RhPt$_6$Cu (space group P4/mmm) by r2SCAN meta-GGA => resistivity–mean free path product along the worst axis 8.97 ×10⁻¹⁶ Ω m², transport spin polarization 16 %
La$_3$Y$_2$Co$_2$ (space group C2/m) by r2SCAN meta-GGA => resistivity–mean free path product along the worst axis 38.7 ×10⁻¹⁶ Ω m²
Ba$_2$In$_2$Al (space group C2/m) by r2SCAN meta-GGA => resistivity–mean free path product along the worst axis 103 ×10⁻¹⁶ Ω m²
YIrAs (space group I41md) by r2SCAN meta-GGA => resistivity–mean free path product along the worst axis 42.9 ×10⁻¹⁶ Ω m²
MgSi (space group P-1) by r2SCAN meta-GGA => resistivity–mean free path product along the worst axis 35.8 ×10⁻¹⁶ Ω m²
LaYRu$_4$P$_4$ (space group P4/mmm) by r2SCAN meta-GGA => resistivity–mean free path product along the worst axis 19.5 ×10⁻¹⁶ Ω m²
NbCoB$_4$ (space group P6/mmm) by r2SCAN meta-GGA => resistivity–mean free path product along the worst axis 24.8 ×10⁻¹⁶ Ω m²
Y$_2$Fe$_5$C$_4$ (space group Fmmm) by r2SCAN meta-GGA => resistivity–mean free path product along the worst axis 24.1 ×10⁻¹⁶ Ω m², transport spin polarization -26 %
La$_8$RhGe$_5$ (space group I-4) by r2SCAN meta-GGA => resistivity–mean free path product along the worst axis 188 ×10⁻¹⁶ Ω m², transport spin polarization -27 %
NbCuGaAl (space group Pmmm) by r2SCAN meta-GGA => resistivity–mean free path product along the worst axis 18.6 ×10⁻¹⁶ Ω m²
Pd14AuAl (space group Amm2) by r2SCAN meta-GGA => resistivity–mean free path product along the worst axis 16.0 ×10⁻¹⁶ Ω m², transport spin polarization 15 %
Sc$_2$IrPtIn$_4$ (space group Amm2) by r2SCAN meta-GGA => resistivity–mean free path product along the worst axis 21.1 ×10⁻¹⁶ Ω m²